DFT results

We ran WC on Nb6GaSn (Pm-3) and found that its mean density of states in a window of roughly ±0.2 eV centred on EF is 1.539 states/eV per atom.
We ran r2SCAN meta-GGA on DyRu2BP (Cmcm, #63) and found that its mean density of states in a window of roughly ±0.2 eV centred on EF is 0.843 states/eV per atom, its spin polarization near the Fermi level is -47.13 % and its maximum local spin moment is 4.829 Bohr magnetons.
We ran DFT-LDA on MgAlB4 (P6/mmm, #191) and found that its mean density of states in a window of roughly ±0.2 eV centred on EF is 0.113 states/eV per atom.
When PtZn8 (I4/mmm) (+1% biaxial strain in the (001) plane) is calculated with r2SCAN meta-GGA, the mean density of states in a window of roughly ±0.2 eV centred on EF is 0.238 states/eV per atom and the average in-plane normal stress (+ tensile, − compressive) is 0.954 GPa.
We ran LAK on SrPdCuGe2 (I-4m2) and found that its mean density of states in a window of roughly ±0.2 eV centred on EF is 0.445 states/eV per atom.
When AlBiS (Cmc21) (-3% biaxial strain in the (001) plane) is calculated with DFT-LDA, the mean density of states in a window of roughly ±0.2 eV centred on EF is 0.138 states/eV per atom.
We ran r2SCAN meta-GGA on MnCo2Ge (Fm-3m, #225) (+1.6% biaxial strain in the (001) plane, other dimensions held) and found that its mean density of states in a window of roughly ±0.2 eV centred on EF is 0.351 states/eV per atom, its mean carrier speed at the Fermi energy is 5.121 10⁵ m/s, its spin polarization near the Fermi level is 67.04 %, its maximum local spin moment is 3.308 Bohr magnetons, its E_strain is 7.958 meV atom⁻¹ and its average in-plane normal stress (+ tensile, − compressive) is 6.867 GPa. When unstrained MnCo2Ge (L21, Fm-3m) is measured, the ordered moment is 3.6 μB (for Mn).
We ran DFT-LDA on TaAs (P6_3/mmc, #194) and found that its mean density of states in a window of roughly ±0.2 eV centred on EF is 0.523 states/eV per atom and its mean carrier speed at the Fermi energy is 4.926 10⁵ m/s.
We ran r2SCAN-L on Ti2FeCu (P4/mmm, #123) and found that its mean density of states in a window of roughly ±0.2 eV centred on EF is 0.963 states/eV per atom and its mean carrier speed at the Fermi energy is 2.398 10⁵ m/s.
When BaPd2AsSb (I4/mmm, #139) (+6.75% shear strain between [001] and [110]) is calculated with DFT (PBEsol), the mean density of states in a window of roughly ±0.2 eV centred on EF is 0.464 states/eV per atom, the E_strain is 14.12 meV atom⁻¹ and the shear stress is 2.991 GPa.
We ran r2SCAN meta-GGA on PdGe (Cmcm, #63) and found that its mean density of states in a window of roughly ±0.2 eV centred on EF is 0.519 states/eV per atom, its modulus of rigidity (Hill average) is 25.77 GPa, its VRH Young's modulus is 72.75 GPa, its ν_VRH is 0.412, its longitudinal wave velocity of the polycrystalline aggregate is 4.415 km/s and its polycrystalline shear wave velocity is 1.711 km/s.
We ran DFT (PBEsol) on Mn4C (Pm-3m, #221) (on the lattice of Mn4N) (remark: doubtful) and found that its mean density of states in a window of roughly ±0.2 eV centred on EF is 0.792 states/eV per atom, its spin polarization near the Fermi level is 50.06 %, its modulus of rigidity (Hill average) is 182.8 GPa, its VRH Young's modulus is 443.9 GPa, its elastic stiffness c11 is 601.9 GPa and its elastic stiffness c12 is 87.46 GPa.
When TaPd3 (Pmmn, #59) (on the lattice of TaNi3) is calculated with HISS, the mean density of states in a window of roughly ±0.2 eV centred on EF is 0.296 states/eV per atom.
We ran DFT-LDA on MoReS4 (P-6m2, #187) and found that its mean density of states in a window of roughly ±0.2 eV centred on EF is 0.640 states/eV per atom and its maximum local spin moment is 0.000 Bohr magnetons.
We ran revTPSS on ScAs (P6_3/mmc, #194) (on the lattice of ScSb) and found that its mean density of states in a window of roughly ±0.2 eV centred on EF is 0.167 states/eV per atom and its mean carrier speed at the Fermi energy is 3.953 10⁵ m/s.
When MnCu2TeO6 (R3, #146) (+1.5% biaxial strain in the (0001) plane, other dimensions held) is calculated with DFT (PBEsol) (remark: doubtful), the mean density of states in a window of roughly ±0.2 eV centred on EF is 0.401 states/eV per atom, the spin polarization near the Fermi level is 60.32 %, the maximum local spin moment is 2.574 Bohr magnetons, the E_strain is 1.664 meV atom⁻¹ and the average in-plane normal stress (+ tensile, − compressive) is 3.327 GPa.
We ran DFT (PBEsol) on Mo3MnIn2C2 (P3m1, #156) and found that its mean density of states in a window of roughly ±0.2 eV centred on EF is 0.578 states/eV per atom, its spin polarization near the Fermi level is -32.37 % and its maximum local spin moment is 1.784 Bohr magnetons.
When Ta3Ti2W3 (Immm, #71) (-0.8% uniaxial strain along [001]) is calculated with DFT (PBEsol), the mean density of states in a window of roughly ±0.2 eV centred on EF is 1.092 states/eV per atom, the E_strain is 0.693 meV atom⁻¹ and the σ_uniaxial (tensile > 0) is -1.536 GPa.
We ran MS1 on AlB2 (P6/mmm, #191) and found that its mean density of states in a window of roughly ±0.2 eV centred on EF is 0.127 states/eV per atom.
We ran r2SCAN meta-GGA on WIrO4 (Cmmm, #65) and found that its mean density of states in a window of roughly ±0.2 eV centred on EF is 0.234 states/eV per atom.
When NbSnPtS6 (P3m1, #156) (at 4 GPa) is calculated with r2SCAN+rVV10, the mean density of states in a window of roughly ±0.2 eV centred on EF is 0.253 states/eV per atom.
We ran BLYP on PtIrNi2Al4 (Pmm2, #25) and found that its mean density of states in a window of roughly ±0.2 eV centred on EF is 0.383 states/eV per atom.
When HfTi3Si4 (Pmmm, #47) (-3% uniaxial strain along [100]) is calculated with DFT-LDA, the mean density of states in a window of roughly ±0.2 eV centred on EF is 0.592 states/eV per atom.
When HfAuAg (I4mm, #107) is calculated with DFT (PBEsol), the mean density of states in a window of roughly ±0.2 eV centred on EF is 0.509 states/eV per atom and the mean carrier speed at the Fermi energy is 2.454 10⁵ m/s.
When Rh2Co3 (I4/mmm, #139) (at 4 GPa) is calculated with DFT (PBEsol), the mean density of states in a window of roughly ±0.2 eV centred on EF is 1.323 states/eV per atom, the spin polarization near the Fermi level is -20.49 %, the maximum local spin moment is 1.632 Bohr magnetons, the E_MCA (positive: easy axis, negative: easy plane) is -0.084 meV atom⁻¹, the MAE density (easy axis if positive) is -1.159 MJ/m³ and the orbital magnetic moment of the most magnetic element is 0.063 Bohr magnetons.
When TaOF2 (P4/mmm, #123) is calculated with LAK, the mean density of states in a window of roughly ±0.2 eV centred on EF is 0.461 states/eV per atom and the mean carrier speed at the Fermi energy is 4.326 10⁵ m/s.
When Nb2ZrSe6 (C2/m) is calculated with rVV10, the mean density of states in a window of roughly ±0.2 eV centred on EF is 0.596 states/eV per atom.
We ran DFT (PBEsol) on TaNbNi (P4/nmm, #129) (on the lattice of TaNbPd) and found that its mean density of states in a window of roughly ±0.2 eV centred on EF is 0.947 states/eV per atom.
When NbPd2Al (P63/mmc) (on the lattice of HfPd2Al) is calculated with r2SCAN meta-GGA, the mean density of states in a window of roughly ±0.2 eV centred on EF is 0.757 states/eV per atom.
We ran DFT (PBEsol) on Ta7V (Pmmm) (+1.6% biaxial strain in the (100) plane, other dimensions held) and found that its mean density of states in a window of roughly ±0.2 eV centred on EF is 1.443 states/eV per atom, its E_strain is 11.35 meV atom⁻¹ and its average in-plane normal stress (+ tensile, − compressive) is 6.615 GPa.
When PtFe4Ni3 (C2) (+4.5% uniaxial strain along [100]) is calculated with r2SCAN meta-GGA, the mean density of states in a window of roughly ±0.2 eV centred on EF is 0.777 states/eV per atom, the spin polarization near the Fermi level is -66.70 % and the maximum local spin moment is 3.016 Bohr magnetons.
When Sr2Pt3CuSn4 (P-4m2, #115) is calculated with r2SCAN meta-GGA, the mean density of states in a window of roughly ±0.2 eV centred on EF is 0.409 states/eV per atom.